Simulation summary

formula & case & functional & remark & infrared band strength per cell for out-of-plane polarisation [km/mol] \\
\hline
(101)-oriented alpha-cristobalite SiO$_{2}$ with 4.9 Q3 Si-OH surface sites per nm² & band of the torsion of CH3 bonded to C (one mode per cell) at the reacting site after the step O-H* + Mo(NtBu)2(NMe2)2 → O-Mo(NtBu)2(NMe2)* + HNMe2, 1.6 nm² cell & rev-vdW-DF2 & not checked against measurements; the product may have lower forms & 0.0 \\
(001)-oriented silicon (2×1 surface, bare apart from the active site) & band of the twist of SiH2 bonded to Ge and Si (one mode per cell) at the reacting site before the step SiH2* → SiH* + H* (bridging neighbouring atoms of two dimers in one row (Si and Ge)), 2.4 nm² cell & rev-vdW-DF2 & not checked against measurements & 0.0 \\